First-principles data

formula	symmetry	method	result
Sr2AmOsO6	#14	r2SCAN meta-GGA	nearest neighbours (Os–O) 1.97 Å; nearest neighbours (Am–O) 2.25 Å; nearest neighbours (Sr–O) 2.54 Å
La8SiTe4S3	#166	r2SCAN+rVV10	nearest neighbours (La–S) 2.96 Å; nearest neighbours (La–Si) 2.97 Å; nearest neighbours (La–Te) 3.26 Å
PaHg	#187	r2SCAN meta-GGA	nearest neighbours (Hg–Hg) 3.17 Å; nearest neighbours (Pa–Pa) 3.17 Å
Nb5Se8	#12	r2SCAN meta-GGA	nearest neighbours (Nb–Se) 2.54 Å
SrCaAgGa	#38	r2SCAN meta-GGA	nearest neighbours (Ag–Ga) 2.73 Å; nearest neighbours (Ca–Ag) 3.12 Å; nearest neighbours (Sr–Ga) 3.32 Å
Li4RhHfO6	#5	r2SCAN meta-GGA	nearest neighbours (Rh–O) 2.00 Å; nearest neighbours (Li–O) 2.03 Å; nearest neighbours (Hf–O) 2.07 Å
YAgSn2	#123	r2SCAN meta-GGA	nearest neighbours (Ag–Sn) 3.19 Å; nearest neighbours (Y–Sn) 3.19 Å
C8H12IN3	#2	r2SCAN+rVV10	nearest neighbours (C–H) 1.08 Å; nearest neighbours (C–N) 1.16 Å; nearest neighbours (H–I) 2.73 Å
Ca2Pd4InSn	#164	r2SCAN meta-GGA	nearest neighbours (Pd–In) 2.73 Å; nearest neighbours (Pd–Sn) 2.73 Å; nearest neighbours (Ca–Pd) 2.96 Å
CoSb(PO4)2	P-1	r2SCAN+U	nearest neighbours (P–O) 1.48 Å; nearest neighbours (Co–O) 1.92 Å; nearest neighbours (Sb–O) 1.94 Å
SrCaMnS3	Cmcm	r2SCAN meta-GGA	nearest neighbours (Mn–S) 2.35 Å; nearest neighbours (Ca–S) 2.82 Å; nearest neighbours (Sr–S) 3.07 Å
NaTaSeS	#186	r2SCAN meta-GGA	nearest neighbours (Ta–S) 2.51 Å; nearest neighbours (Ta–Se) 2.61 Å; nearest neighbours (Na–S) 2.79 Å
Ca3DySb3	#9	r2SCAN+rVV10	nearest neighbours (Dy–Sb) 3.07 Å; nearest neighbours (Ca–Sb) 3.12 Å
Ba6As2NS	P21/c	r2SCAN+rVV10	nearest neighbours (Ba–N) 2.72 Å; nearest neighbours (Ba–S) 3.07 Å; nearest neighbours (Ba–As) 3.29 Å
Cu6Au3Ga	#11	r2SCAN meta-GGA	nearest neighbours (Cu–Ga) 2.49 Å; nearest neighbours (Cu–Cu) 2.57 Å; nearest neighbours (Cu–Au) 2.58 Å
K(UO2)2(C2O4)2(OH)·2H2O	#11	r2SCAN+U	nearest neighbours (H–O) 0.97 Å; nearest neighbours (C–O) 1.25 Å; nearest neighbours (U–O) 1.77 Å; nearest neighbours (K–O) 2.80 Å